Computed values

Formula  System  Functional  Remark  Portion of the band attributable to the stated motion [%]
Ru(0001) with hcp-site O at one-quarter-monolayer coverage in a (2×2) arrangement  band of the skeletal bend at C bonded to three C, Pt and Ru (mixed with the rock of CH2 bonded to C and Ru; skeletal bend at CH bonded to two C and Pt; the 4th highest in wavenumber of 4 such; one mode per cell) at the reacting site after the step Pt(MeCp)Me3 → C9H15Pt* + H* (Pt(MeCp)Me3 dissociates at a C-H bond of the ring's methyl), computational cell 1.0 nm² in area  r2SCAN+rVV10  the product may have lower forms  28